{"compound": "Hg2Mg3STe2Se2", "space_group": "#6", "method": "DFT-HSE06", "theoretical band gap [eV]": 0.65}
{"compound": "Zr4CuC2N", "space_group": "#166", "method": "DFT-r2SCAN", "theoretical band gap [eV]": 0.00}
{"compound": "LaCO", "space_group": "#12", "method": "HSE06+D3(BJ)", "theoretical band gap [eV]": 4.38}
{"compound": "Cu2MoTe4", "space_group": "#111", "method": "DFT-HSE06", "theoretical band gap [eV]": 0.69}
{"compound": "Cu5Al2Si(100) slab", "space_group": "#139", "system": "5.6 Å film", "method": "DFT-r2SCAN", "theoretical band gap [eV]": 0.00}
{"compound": "Li-aegirine (LiFeSi2O6)", "space_group": "#15", "system": "(001) face, 9.9 Å film", "method": "HLE16", "remark": "not the ground state", "theoretical band gap [eV]": 0.00}
{"compound": "CsNaCd2Sb2(11-20) slab", "space_group": "#164", "system": "9.7 Å film", "method": "DFT-PBEsol", "theoretical band gap [eV]": 0.60}
{"compound": "Al5In3Sb4As4", "space_group": "#8", "method": "DFT-HSE06", "theoretical band gap [eV]": 0.72}
{"compound": "Pt2SnBi(11-20) slab", "space_group": "#187", "system": "4.2 Å film", "method": "DFT-HSE06", "theoretical band gap [eV]": 0.00}
{"compound": "Y2FeCo3(10-10) slab", "space_group": "#194", "system": "8.8 Å film", "method": "PBEsol+DMFT", "theoretical band gap [eV]": 0.00}
{"compound": "RhPdAs(100) slab", "space_group": "#129", "system": "9.6 Å film", "method": "HISS", "theoretical band gap [eV]": 0.00}
{"compound": "Rb2Be8AsP5", "space_group": "P2/m", "method": "CAM-B3LYP", "theoretical band gap [eV]": 4.00}
{"compound": "KRb3Ge2I8", "space_group": "#38", "method": "evGW0@r²SCAN", "theoretical band gap [eV]": 1.34}
{"compound": "Ta4WC5", "system": "(100)-oriented slab, about 14 Å thick ({211} on the underlying cubic axes)", "method": "HISS", "theoretical band gap [eV]": 0.00}
{"compound": "CsK2Au2", "system": "(100)-oriented slab, about 10 Å thick (on the ordered crystal's own axes), with Na for the outermost K", "method": "DFT-HSE06", "theoretical band gap [eV]": 0.00}
{"compound": "Ag2AlGaSe4", "space_group": "Pc", "method": "DFT-r2SCAN", "theoretical band gap [eV]": 1.42}
{"compound": "anti-Ruddlesden-Popper Sr4Sb2O", "space_group": "I4/mmm", "method": "MS-PBEl", "theoretical band gap [eV]": 1.25}
{"compound": "TiCuNiAl", "space_group": "#216", "method": "DFT-HSE06", "theoretical band gap [eV]": 0.00}
{"compound": "Be6CdHgS8", "space_group": "#216", "method": "GLLB-SC", "theoretical band gap [eV]": 3.84}
{"compound": "Cu3TaSSe3", "space_group": "#160", "method": "AM05", "theoretical band gap [eV]": 1.64}
{"compound": "MgHgZnCdS4", "space_group": "#6", "method": "DFT-HSE06", "theoretical band gap [eV]": 1.93}
{"compound": "Al3GaSb2As2", "space_group": "#38", "method": "DFT-r2SCAN", "theoretical band gap [eV]": 0.81}
{"compound": "Nb2IrCo3(10-10) slab", "space_group": "#194", "system": "8.2 Å film", "method": "DFT-HSE06", "theoretical band gap [eV]": 0.00}
{"compound": "K2HSBr", "space_group": "P21/m", "system": "(010) surface, 7.2 Å film", "method": "DFT-HSE06", "theoretical band gap [eV]": 3.93}